DFT results

With LAK on r2SCAN geometries, we obtain for an O atom (bonded to 2 Ga and 1 Zn at 1.84 to 1.95 Å) in amorphous InGaZnO4 of low density (5.24 g/cm³) (defect-free, quenched sample 3) (remark: such values missed their lab check; a learned potential made the glass) a ¹⁷O NMR quadrupolar coupling parameter C_Q of 5.20 MHz.